Q: What does r²SCAN give for C15 Os₂U?
A: The principal component of the electric field gradient at the uranium site is 0.00 ×10²¹ V/m².

Q: What does r²SCAN+rVV10 give for SnCd₂Br₆ (C2/m, monoclinic)?
A: The principal component of the electric field gradient at the cadmium site is 1.30 ×10²¹ V/m², the asymmetry parameter η of the Cd EFG tensor is 0.37, the principal component of the electric field gradient at the tin site is 2.51 ×10²¹ V/m² and the asymmetry parameter η of the Sn EFG tensor is 0.61.